Simulation summary

We ran SCAN+rVV10 on MoO₂Cl₂ (space group No. 26) and found that its formation enthalpy is -1.66 eV/atom. Experiment gives MoO2Cl2 (phase not stated) a formation enthalpy of -720.1 kJ/mol.
We ran SevenNet-0 (machine-learned potential) on TaIrCu (space group No. 44) and found that its formation enthalpy is -0.32 eV/atom.
When Zn₄S₂SeTe (space group No. 8) is calculated with DFT-r2SCAN, the formation enthalpy is -0.80 eV/atom.
We ran DFT-HSE06 on GaRhF₆ (space group No. 148) and found that its formation enthalpy is -2.28 eV/atom.
We ran DFT-HSE06 on Hf₃NbC₂N₂ (space group No. 187) and found that its formation enthalpy is -1.15 eV/atom.
When CaYNi2As2 (space group P-3m1) is calculated with MS1 (remark: doubtful: it includes the strain energy of another functional's geometry), the formation enthalpy is -0.96 eV/atom.
We ran DFT (LDA) on Li₃VSe₂Te₂ (space group No. 35) (remark: doubtful: it includes the strain energy of another functional's geometry) and found that its formation enthalpy is -0.71 eV/atom.
When cubic Sr₂IrNiO₆ is calculated with DFT-PBEsol, the formation enthalpy is -1.70 eV/atom.
When Ga₂AlBN₄ (space group No. 111) is calculated with PET-OMat-S (machine-learned potential), the formation enthalpy is -0.73 eV/atom.
When HfZrTi₂P₂ (space group No. 107) is calculated with PET-OMat-S (machine-learned potential), the formation enthalpy is -1.15 eV/atom.
When Be2LiGaSe4 (space group I-42m) is calculated with DFT-HSE06, the formation enthalpy is -0.95 eV/atom.
When BaWF₆ (space group No. 149) is calculated with DFT-PBEsol, the formation enthalpy is -2.84 eV/atom.